Crystal & Symmetry & Method & Remark & Magnetic moment [μB/atom] \\
\hline
AlB2-type YB$_2$ & - & r²SCAN+rVV10 & - & 0.00 \\
CsGaC$_9$Te$_2$ & P2/m, monoclinic & r²SCAN+rVV10 & - & 0.00 \\
Cu$_3$Cd$_2$Ge & P4$_1$32, cubic & revTPSS & - & 0.00 \\
Ir$_2$B & P6$_3$/mmc, hexagonal & r²SCAN & - & 0.00 \\
double perovskite Sr2AlTaO6 & Fm-3m & HSE & - & 0.00 \\
Ni$_{45}$Ag$_{14}$Ge$_{16}$ & P$\bar{3}$, trigonal & r²SCAN & the magnetic order is undecided & 0.02 \\
CrVN$_2$ & P6$_3$/mmc, hexagonal & r²SCAN & - & 0.00 \\
NiPd$_3$Hg$_2$Al$_3$ & Amm2, orthorhombic & r²SCAN & - & 0.00 \\